Calculated properties

Task: estimate the DFT (r2SCAN) result for orthorhombic FeGaO3.
Answer: computed Eg 1.75 eV
In the lab, FeGaO3 (Pna21) shows a band gap of 2.3 eV (approximate value).